DFT results

Co_i in a-C:H with 36 at.% H, E_F at midgap; DD-PBE0 on r2SCAN geometries (remark: not checked against measurements; the glass is a bond-switching model; charge or spin leaves the guest in some cells); thermodynamically stable charge state 0.00 e
SiC (P6₃mc), Cl_C at the C core of the basal-plane 30° Shockley partial dislocation, 4H polytype, Burgers vector 1/3⟨1-100⟩, line along ⟨11-20⟩, glide plane (0001), core structure: glide set, with its core atoms paired along the line, one defect per 12.3 Å of line; HSE06 on r2SCAN geometries (remark: not checked against measurements); lowest-formation-energy charge state in the dislocation core, E_F at midgap 1 e; equilibrium charge state q in the bulk for E_F = E_VBM + E_g/2 3 e; Fermi level above the bulk VBM at which the defect at the core changes between charge states +2 and +1 0.96 eV; ε(+3/+2) − E_VBM in the bulk 1.85 eV; ε(+2/+1) − E_VBM in the bulk 2.23 eV; ε(+1/0) − E_VBM in the bulk 2.52 eV
added W atom in a-Ta₃N₅, E_F at midgap; r2SCAN+rVV10 on r2SCAN geometries (remark: not checked against measurements; a learned potential made the glass); thermodynamically stable charge state 6 e
GaAs (F4̄3m), Ga_As substitutional defect in the As core of a 60° full dislocation, Burgers vector 1/2⟨110⟩, line along ⟨110⟩, glide plane (111), core structure: glide set, with a 5/7 ring and a single period, one defect per 16.0 Å of line; HSE06 on r2SCAN geometries (remark: not checked against measurements); lowest-formation-energy charge state in the dislocation core, E_F at midgap 0.00 e; equilibrium charge state q in the bulk for E_F = E_VBM + E_g/2 -1 e; Fermi level above the bulk VBM at which the defect at the core changes between charge states +2 and +1 0.51 eV; Fermi level above the bulk VBM at which the defect at the core changes between charge states +1 and 0 0.67 eV; ε(+1/0) − E_VBM in the bulk 0.13 eV; ε(0/-1) − E_VBM in the bulk 0.33 eV
one extra Au atom in organosilicate glass (SiCOH) with a 1:1 methyl:Si ratio, E_F at midgap; HSE06 on r2SCAN geometries (remark: not checked against measurements; the glass is a bond-switching model); thermodynamically stable charge state 0.00 e
Si (Fd3̄m), interstitial He at the perfect screw dislocation, Burgers vector 1/2⟨110⟩, line along ⟨110⟩, core structure: glide set, reconstructed with a double period, one defect per 15.4 Å of line; HSE06 on r2SCAN geometries (remark: not checked against measurements); lowest-formation-energy charge state in the dislocation core, E_F at midgap 0.00 e; equilibrium charge state q in the bulk for E_F = E_VBM + E_g/2 0.00 e
an extra La atom in amorphous SiO2 of low density, Fermi level at mid-gap; r2SCAN (remark: not checked against measurements; the glass is a bond-switching model; a higher charge may be more stable); thermodynamically stable charge state 1 e
added Au atom in a-Si₂N₂O, E_F at midgap; PBEsol on r2SCAN geometries (remark: not checked against measurements; a learned potential made the glass; no lower charge was tried); thermodynamically stable charge state -1 e
an extra Co atom in amorphous ZrSiO4, Fermi level at mid-gap; r2SCAN (remark: not checked against measurements; a learned potential made the glass); thermodynamically stable charge state 2 e
added Mo atom in a-SrTiO₃, E_F at midgap; HSE06 on r2SCAN geometries (remark: not checked against measurements; a learned potential made the glass); thermodynamically stable charge state 4 e
added W atom in a-SiCN:H (H content 21 at.%), E_F at midgap; r2SCAN+rVV10 on r2SCAN geometries (remark: not checked against measurements; the glass is a bond-switching model; no lower charge was tried; the guest binds to a flaw of the glass in some cells); thermodynamically stable charge state 0.00 e
added Pt atom in a-Si₃N₄, E_F at midgap; HSE06 on r2SCAN geometries (remark: not checked against measurements; a learned potential made the glass; the guest binds to a flaw of the glass in some cells); thermodynamically stable charge state 0.00 e
added Au atom in a-Al₂O₃, E_F at midgap; r2SCAN (remark: not checked against measurements; a learned potential made the glass); thermodynamically stable charge state 1 e
an extra Bi atom in porous organosilicate glass (SiCOH) with two methyl groups to three Si, Fermi level at mid-gap; r2SCAN+rVV10 on r2SCAN geometries (remark: not checked against measurements; the glass is a bond-switching model); thermodynamically stable charge state 0.00 e
added Mo atom in a-GeSe, E_F at midgap; PBEsol on r2SCAN geometries (remark: not checked against measurements; a learned potential made the glass; no lower charge was tried); thermodynamically stable charge state 1 e
Mg_i in a-C:H with 36 at.% H, E_F at midgap; HSE06 on r2SCAN geometries (remark: not checked against measurements; the glass is a bond-switching model; no lower charge was tried); thermodynamically stable charge state 0.00 e
added Cr atom in a-SiCN:H (H content 39 at.%), E_F at midgap; PBEsol on r2SCAN geometries (remark: not checked against measurements; the glass is a bond-switching model; no lower charge was tried); thermodynamically stable charge state 0.00 e
added Au atom in a-HfO₂, E_F at midgap; PBEsol on r2SCAN geometries (remark: not checked against measurements; a learned potential made the glass; this method may prefer other sites); thermodynamically stable charge state 1 e
added Mo atom in a-As₂Se₃, E_F at midgap; DD-PBE0 on r2SCAN geometries (remark: the same calculation in r2SCAN missed its lab check; a learned potential made the glass; no lower charge was tried; the guest binds to a flaw of the glass in some cells); thermodynamically stable charge state 0.00 e
added Y atom in a-Ta₂O₅, E_F at midgap; r2SCAN+rVV10 on r2SCAN geometries (remark: not checked against measurements; a learned potential made the glass); thermodynamically stable charge state 3 e
an extra Y atom in hydrogenated amorphous silicon carbide (SiC:H) with 42% H, Fermi level at mid-gap; r2SCAN+rVV10 on r2SCAN geometries (remark: not checked against measurements; the glass is a bond-switching model); thermodynamically stable charge state 1 e
added Au atom in a-HfSiO₄, E_F at midgap; r2SCAN (remark: not checked against measurements; a learned potential made the glass); thermodynamically stable charge state 1 e
added Ca atom in a-Si₂N₂O, E_F at midgap; DD-PBE0 on r2SCAN geometries (remark: not checked against measurements; a learned potential made the glass; no lower charge was tried; the guest binds to a flaw of the glass in some cells); thermodynamically stable charge state 0.00 e
Ge (Fd3̄m), Ti replacing Ge at a full screw dislocation, Burgers vector 1/2⟨110⟩, line along ⟨110⟩, core structure: glide set, reconstructed with a double period, one defect per 16.1 Å of line; HSE06 on r2SCAN geometries (remark: not checked against measurements; an electronic state is unsure); thermodynamically stable defect charge state at the core, E_F at 48% of the band gap above the VBM -1 e; equilibrium charge state q in the bulk for E_F = E_VBM + 48% of E_g 0.00 e; ε(0/-1) − E_VBM in the bulk 0.38 eV